DFT results

| Crystal | System | Method | Remark | Isotropic component of the ¹⁷⁷Hf hyperfine tensor [MHz] | ¹⁷⁷Hf anisotropic hyperfine parameter b (A∥ = a + 2b) [MHz] |
|---|---|---|---|---|---|
| m-HfO2 | hafnium-site niobium neighboring oxygen-site fluorine, charge +1, spin 1/2, on the O site with 3 Hf at a mean 2.08 Å, about C1 symmetry, nucleus: Hf with 7 O at 2.03 to 2.28 Å, 3.35 Å from the atom with the most spin | PBEsol on HSE06 geometries | hardly checked against measurements for such a metal; the isotropic part lacks core polarization | 13.1 | 0.56 |